With r2SCAN, we obtain for NaBeAs (space group P63/mmc) (at 600 K) a median group velocity of heat-carrying phonons along the direction of highest thermal conductivity of 2.7 km/s and a median τ of heat-carrying phonons along the κ<sub>max</sub> direction of 3.5 ps. Calculations on normal spinel MgAl<sub>2</sub>O<sub>4</sub> with r2SCAN yield a phonon cutoff frequency of 855 cm-1, a highest zone-center longitudinal optical phonon frequency of 855 cm-1, a mean vibrational frequency of 474 cm-1, a Debye temperature from the first moment of the phonon density of states of 908 K, a largest phonon band gap of 0 cm-1 and a zero-point energy (ZPE) of 88.1 meV atom⁻¹. Experiment gives it a Debye temperature of 863 K (298 K, from elastic constants). With r2SCAN, we obtain for the V 2p core level of V4GaC3 (space group P63/mmc) (reference: vanadium, in space group 229) an E<sub>B</sub> referred to the Fermi level of 513.29 eV, a core-level shift of 1.19 eV, an initial-state CLS of 1.18 eV and a core-level shift due to final-state effects of 0.01 eV. With r2SCAN, we obtain for Bi2Ge3O9 (space group P63/m) an α<sub>a</sub> (300 K) of 8.0 ×10⁻⁶ K⁻¹, a linear thermal expansion coefficient α<sub>b</sub> at 300 K of 8.0 ×10⁻⁶ K⁻¹ and an axial thermal expansivity α<sub>c</sub> at 300 K of -2.5 ×10⁻⁶ K⁻¹. Calculations on holes in BiV3O9 (space group C2221) with r2SCAN + spin-orbit coupling yield a thermopower at 900 K for a doping level of 1e+18 cm⁻³ of 792 μV/K, a thermopower at 900 K for a doping level of 1e+19 cm⁻³ of 593 μV/K, a thermopower at 900 K for a doping level of 1e+20 cm⁻³ of 394 μV/K and a thermopower at 900 K for a doping level of 1e+21 cm⁻³ of 193 μV/K. With r2SCAN, we obtain for CaAl<sub>2</sub>Se<sub>2</sub>S<sub>2</sub> (space group #66) a band center of the strongest IR absorption of 378 cm-1, an infrared intensity I<sub>IR</sub> of the strongest IR-active phonon of 973 km/mol, a total infrared absorption intensity of 2910 km/mol and an ω<sub>LO</sub>,max of 487 cm-1. With r2SCAN, we obtain for NdNiC<sub>2</sub> (space group #38) a critical temperature T<sub>c</sub> (Coulomb pseudopotential μ* = 0.10, 4f moments excluded) of 7.6 K and a critical temperature T<sub>c</sub> (Coulomb pseudopotential μ* = 0.16, 4f moments excluded) of 3.4 K. With r2SCAN, we obtain for Ca2Pt3O8 (space group R-3m) (at 600 K) an intragrain lattice thermal conductivity along a for a grain size of 100 nm of 9.0 W m⁻¹ K⁻¹, a grain-interior phonon thermal conductivity parallel to b at 100 nm grain size of 9.0 W m⁻¹ K⁻¹ and a κ<sub>L</sub> ∥ c (within one 100 nm grain) of 3.8 W m⁻¹ K⁻¹.